Calculated properties

WCl6* + SiI3* → WCl5* + SiClI3* step on the (112) surface of tetragonal WSi2 with Si termination
functional: RPBE//rev-vdW-DF2
remark: this method puts whole depositions too far uphill; an adsorbate has partly split
reaction energy E_rxn, non-interacting separate adsorbates: 0.33 eV

monoclinic HfO2 [P21/c, monoclinic], rhodium substitutional on hafnium (Rh_Hf), overall spin moment 1 μB when the defect charge is 0, 0 μB when it is -1
functional: HSE06
generalized coordinate change ΔQ, charge states 0/-1: 1.50 amu^½ Å
largest shift in atomic position between the relaxed 0 and -1 charge states: 0.11 Å

isolated neutral Na–Ta atom pair, unrestricted formalism, lowest electronic state obtained
functional: scalar-relativistic r2SCAN
difference between the numbers of majority- and minority-spin electrons at 0.25 Å: 2
difference between the numbers of majority- and minority-spin electrons at 0.3 Å: 2
difference between the numbers of majority- and minority-spin electrons at 0.35 Å: 2
difference between the numbers of majority- and minority-spin electrons at 0.4 Å: 2
difference between the numbers of majority- and minority-spin electrons at 0.45 Å: 2
difference between the numbers of majority- and minority-spin electrons at 0.5 Å: 2

low-density amorphous InGaZnO4 (5.24 g/cm³), O atom (bonded to 3 In and 1 Zn; 2.71 Å from the defect) at an O vacancy (charge 0; the missing O was bonded to 2 In and 2 Zn; nearest metals In at 1.8 Å, In at 2.2 Å, Zn at 2.5 Å and Zn at 2.6 Å)
functional: r²SCAN
remark: not checked against measurements; a learned potential made the glass; with the core hole its sign may differ
initial-state O 1s binding energy relative to the average for oxygen in the defect-free film: 0.57 eV
initial-state O 1s core-level binding energy shift relative to the same atom in the defect-free structure: 0.04 eV

corundum-type Ga2O3, iron interstitial (Fe_i)
functional: DD-RSH-CAM
remark: this charge state isn't settled
Fe–O nearest-neighbour bond length for charge +6: 1.80 Å
Fe–O nearest-neighbour bond length for charge +3: 1.97 Å
Fe–O nearest-neighbour bond length for charge +2: 2.05 Å

HfN [Fm-3m], H migration by the interstitial mechanism, at the highest saddle for diffusion in three dimensions, H next to 2 Hf and 2 N
functional: r²SCAN
shortest hydrogen-hafnium distance: 1.67 Å
shortest hydrogen-nitrogen distance: 1.86 Å
separation of the hydrogen atom from the closest ideal H-neighboring hafnium lattice site: 1.60 Å
jump length of H: 2.26 Å

SnH2 + H2O dissociation channel of the isolated SnH2(OH2) molecule
functional: PBE0-D3(BJ)//ωB97X-D3(BJ)
remark: not checked against measurements
bond dissociation energy (BDE) at 0 K: 0.49 eV

SiO2(101) (α-cristobalite, single SiOH: 4.9 nm⁻²), O atom (in C6H20Hf2N3O3; bonded to H and Hf; accepting an H bond from O) of the adsorbed product of the step Hf-O-H* + Hf(NMe2)4 → Hf-O-Hf(NMe2)3* + HNMe2 (earlier: HfCl4 binds at O-H and loses Cl as HCl, then H2O replaces the grafted group's Cl with OH, releasing HCl (three times)), adsorbed at an areal density of 0.61/nm²
functional: HSE06 ΔSCF on r2SCAN+rVV10 geometries
remark: its lab check passed, but had no case like this; the product may have lower forms
O 1s core-electron binding energy (CEBE) from the adsorbate-free substrate's vacuum level on a scale anchored to one measured line: 537.92 eV
O 1s BE shift from the substrate signal: -0.04 eV

GaN [P63mc], Cr on Ga's site at the threading mixed (a+c) dislocation, Burgers vector 1/3⟨11-23⟩, line along [0001], glide plane (1-100), lowest core structure found, one defect per 10.4 Å of line
functional: r²SCAN
shortest interatomic distance from Cr in the bulk crystal (charge state +1): 1.88 Å
q_Löwdin(Cr), bulk, defect charge +1: 1.35 e
Hirshfeld-projected atomic moment of chromium in the bulk for defect charge +1: 1.85 μB

H-terminated Si(111) (one H per surface Si atom), etch step (*Si)SiH2(OH) + H2O(g) → *SiH + SiH2(OH)2(g) (H2O breaking the last Si-Si back bond), cell area 1.15 nm²
functional: transition-state theory on HSE06-D3(BJ)//r2SCAN+rVV10 with a ωB97M-V cluster correction
remark: r2SCAN+rVV10 missed its lab check on barriers
log10(r/s⁻¹) for barrier crossing per vacant site from the gas at 1 Torr and 25 °C: -16.3
log10(r/s⁻¹) for barrier crossing per vacant site from the gas at 1 Torr and 250 °C: -8.3
log10(r/s⁻¹) for barrier crossing per vacant site from the gas at 1 Torr and 600 °C: -4.0
log10 of the rate constant in s⁻¹ for reaction from the adsorbed state at 25 °C: -11.8
log10 of the rate constant in s⁻¹ for reaction from the adsorbed state at 250 °C: -1.9
log10 of the rate constant in s⁻¹ for reaction from the adsorbed state at 600 °C: 3.3

bare (0001) face of ruthenium, reaction tBuCOOH → O2CtBu* + H* (by O-H scission; tBuCOOH = pivalic acid), 1.01 nm² surface unit cell, gas-phase pressure of 10 Pa
functional: transition-state theory on r2SCAN+rVV10
remark: this method missed its lab check on sticking probabilities
Arrhenius activation energy E_a with the adsorbed state as initial state, T = 250 °C: 0.22 eV
log10 of the forward prefactor in s⁻¹ at 250 °C, with the adsorbed state as the initial state: 12.9
base-10 logarithm of the unimolecular rate constant from the adsorbed state in s⁻¹ at 250 °C: 10.8
lg(k_rev/s⁻¹), T = 250 °C: -0.7
log10 of the fraction of impinging molecules that react at 250 °C: 0.0

gas-phase ion-pair formation e⁻ + Zn(OH)(Me-amd) → Zn(OH)⁻ + Me-amd⁺ (rearranged) + e⁻, Me-amd: N,N'-dimethylacetamidinato
functional: ωB97M-V//ωB97X-D3(BJ)
remark: not checked against measurements
thermodynamic energy threshold E_thr at 0 K: 10.25 eV

amorphous Sc2O3, reaction Sc-O + H2O → Sc-OH + H-O of one molecule with one Sc-O bond, at one 2.04 Å bond picked as typical, with the attacked Sc bonded to 5 O, and the leaving O to 4 Sc at angles of 88°, 89° and 134° to the bond
functional: r2SCAN+rVV10
remark: this method missed its lab check on reaction energies; a learned potential made the glass; other bonds change too; the search is unsure in glasses with a metal; the molecule falls apart with no barrier; the attacked bond doesn't fully break
Gibbs energy of reaction Δ_rG (25 °C, all partial pressures 1 bar): 1.17 eV
Gibbs energy of reaction Δ_rG (400 °C, all partial pressures 1 bar): 1.84 eV
Gibbs energy of reaction Δ_rG (900 °C, all partial pressures 1 bar): 2.70 eV

amorphous In-Ga-Zn oxide (In:Ga:Zn = 2:1:1), In atom (neighbours O at 2.02, 2.02, 2.13, 2.15 and 2.17 Å; nearest metal Zn at 3.08 Å; 2.52 Å from the defect) at interstitial H (charge +1; as a hydroxyl; nearest metals In at 2.4 Å, In at 2.5 Å, Ga at 2.6 Å, In at 2.8 Å and In at 3.0 Å)
functional: LAK ΔSCF on r2SCAN geometries
remark: not checked against measurements; a learned potential made the glass; without the cell's charged background, about 0.2 eV higher per unit of positive charge
In 3d chemical shift in binding energy, referenced to the average of all In sites in the defect-free film: -0.17 eV

B-Ta2O5 [C2/c, monoclinic], tungsten substitutional on tantalum (W_Ta)
functional: HSE06
remark: a charge may not be stable
lower end of the stable charge-state range: -3 e

gaseous Ge(CF3)⁻, triplet, anion of: (trifluoromethyl)germanium
functional: r2SCAN-D4//ωB97X-D3(BJ)
remark: the singlet is spin-contaminated, so the true gap is probably about twice this
singlet energy relative to the triplet (without ZPE): 0.21 eV

wurtzite-structure ZnO, cell relaxed to zero stress
functional: r²SCAN
remark: not checked against measurements
√(C_33^D/ρ): 6.48 km s⁻¹

gas-phase reaction AlBr → Al + Br
functional: CCSD(T)//PBE0-D3(BJ)
remark: not checked against measurements
bond-breaking enthalpy at 298 K: 432.3 kJ mol⁻¹

rutile TiO2, vacancy-aluminum pair (v_O–Al_Ti), charge 0, spin 1/2, about C1 symmetry, nucleus: Ti with 6 O at 1.91 to 2.01 Å, 3.54 Å from the atom with the most spin
functional: r2SCAN on HSE06 geometries
remark: hardly checked against measurements for such a metal; much of the isotropic part may be the PAW potential's error; the orbital term is left out, and may be large; in a test radical the isotropic part was over 25% off the all-electron value
⁴⁷Ti Fermi contact term a_iso: -2.91 MHz

polar orthorhombic HfO2 (space group 29) with cation-site Be at 3.12% and compensating O vacancies on 1.56% of the O sublattice, (111) film, equibiaxial strain 0%, one SQS realization, cell contents Hf31BeO63
functional: HSE06 on r2SCAN+rVV10 geometries
remark: not checked against measurements
calculated band-gap energy (counting any defect levels): 5.40 eV

the gas-phase dissociation TeH(SiH3) → Te(SiH3) + H
functional: r2SCAN-D4//ωB97X-D3(BJ)
remark: not checked against measurements
bond dissociation energy (BDE) at 0 K: 2.67 eV

amorphous In-Ga-Zn oxide (In:Ga:Zn = 4:2:3), In atom (bonded to 6 O at 2.14 to 2.45 Å), defect-free, quenched sample 4
functional: r²SCAN
remark: such values missed their lab check, which had only other elements; a learned potential made the glass; the sign means little, as η is near 1
QCC C_Q for In-115: 229 MHz
asymmetry η_Q of the quadrupole coupling tensor: 0.91

single Ru adatom at an A step (with a square microfacet) of Ir(111)
functional: transition-state theory on r2SCAN+rVV10
remark: this method missed its lab check on barriers; functionals disagree on its spin
per-path rate constant for hopping along the foot of the step at 25 °C: 8.3e-05 s⁻¹
per-path rate constant for hopping along the foot of the step at 100 °C: 0.21 s⁻¹
per-path rate constant for hopping along the foot of the step at 250 °C: 1500 s⁻¹
per-path rate constant for hopping along the foot of the step at 400 °C: 220000 s⁻¹

AlI* on Al/Ni-terminated NiAl(110)
functional: optB88-vdW//rev-vdW-DF2
remark: the same calculation in rev-vdW-DF2 missed its lab check
adsorption energy E_ads (negative = bound): -2.36 eV
formation energy relative to Al(s), HI(g) and H2(g): -2.04 eV